Crystal & Symmetry & Theory & Remark & Transverse speed of sound in a polycrystal [km/s] & Elastic Debye temperature [K] \\
\hline
Ru$_{3}$Pt$_{3}$Ag$_{4}$Cu$_{4}$ & P$\bar{1}$ & SevenNet-l3i5 (machine-learned potential) & - & 1.781 & 242.3 \\
BaSr3Mg2Si4O14 & Cm & rigid-ion Morse (force field) & - & 3.051 & 412.8 \\
Sc8C2Bi3Pb & Amm2 & PET-OMat-S (machine-learned potential) & - & 2.425 & 286.0 \\
Mg$_{2}$TaN$_{3}$ & C2/m & optPBE-vdW & - & 4.403 & 659.1 \\
ordered RuAl$_{1.5}$Ga$_{0.5}$ & C2 & PET-OMat-S+D3(BJ) (machine-learned potential) & - & 3.666 & 507.8 \\
PbCd$_{3}$SeS$_{3}$ & Cm & r2SCAN & - & 1.480 & 165.3 \\
Co$_{4}$PdNi & P3m1 & r2SCAN & - & 3.015 & 444.8 \\
Zr$_{6}$Ru$_{2}$LiZn$_{3}$ & I4mm & r2SCAN & - & 2.700 & 343.1 \\
nickel(II) molybdate & Cmcm & PBEsol & - & 3.008 & 431.3 \\
Ta$_{10}$IrPd & P$\bar{1}$ & r2SCAN & - & 2.217 & 286.2 \\
LaCe3Co2Ni2N2 & Fmmm & SevenNet-l3i5 (machine-learned potential) & - & 1.982 & 254.8 \\
FeRu2Ni2Cu & C2 & PET-OMat-S (machine-learned potential) & not the ground state & 2.861 & 413.1 \\